First-principles data

| Compound | Symmetry | Method | Remark | Pugh's ductility index (B/G) | Longitudinal sound velocity [km/s] | v$_t$ [km/s] | Average sound velocity [km/s] | Debye temp. [K] | Glass limit of κ$_{lat}$ [W/mK] |
|---|---|---|---|---|---|---|---|---|---|
| cubic NbCoRuAl | F$\bar{4}$3m, #216 | r2SCAN | metallic, and in good metals electrons carry most of the heat | 2.19 | 6.45 | 3.44 | 3.84 | 475 | 1.3 |
| CaIn2Ge | P4/mmm | r2SCAN | metallic, and in good metals electrons carry most of the heat | 2.13 | 3.68 | 1.98 | 2.21 | 228 | 0.51 |
| tetragonal YZrCu$_4$Si$_4$ | P4/mmm, #123 | r2SCAN | metallic, and in good metals electrons carry most of the heat | 1.71 | 6.37 | 3.65 | 4.05 | 491 | 1.3 |
| rhombohedral Ba$_2$Pd$_6$BSb | R$\bar{3}$m, #166 | r2SCAN | metallic, and in good metals electrons carry most of the heat | 3.13 | 3.87 | 1.83 | 2.06 | 224 | 0.56 |